crystal, system, functional, remark, initial-state contribution to the O 1s binding energy shift from the average over O atoms in the defect-free film [eV], initial-state chemical shift of the O 1s XPS binding energy from the same atom's defect-free value [eV]
amorphous InGaZnO4 of low density (4.75 g/cm³), "O atom (bonded to 1 In and 2 Ga; 2.63 Å from the defect) at an O vacancy (charge 0; the missing O was bonded to 1 In, 2 Ga and 1 Zn; nearest metals Ga at 1.6 Å, In at 2.1 Å, Ga at 2.2 Å, Zn at 2.5 Å and Ga at 2.9 Å)", r2SCAN meta-GGA, not checked against measurements; a learned potential made the glass; with the core hole its sign may differ, 0.23, 0.35